Simulation summary

| crystal | space group | theory | E_f [eV per atom] |
|---|---|---|---|
| V2MoZn | P4/nmm | r2SCAN+D3(BJ) | 0.0 |
| Ni2AlSi | Fm-3m | SevenNet-l3i5 (machine-learned potential) | -0.5 |
| Al4SnSiSe2 | I-4 | GGA-PBEsol | -0.2 |
| ScZr2PdCu2Al3 | Amm2 | AM05 | -0.6 |
| Rb3Cr3Te5S | Cm | GGA-PBEsol | -0.5 |
| ZnCdAl2As2O2 | P21 | r2SCAN+rVV10 | -1.1 |
| SiTeS4 | P2/m | rev-vdW-DF2 | -0.3 |
| ScNiC2 | Amm2 | SevenNet-l3i5 (machine-learned potential) | -0.4 |